First-principles data

Fe-Co-Pd compound FeCoPd₆ [P4/mmm] by EAM (force field) => elastic stiffness coefficient c44 87.24 GPa, ν_VRH 0.363, isotropic aggregate VP 5.014 km/s, polycrystalline shear wave velocity 2.324 km/s, elastic Debye temperature θD 323.4 K
PdAu2Zn5 [I4/mmm], at 12 GPa by r2SCAN meta-GGA => relative volume change -7.151 %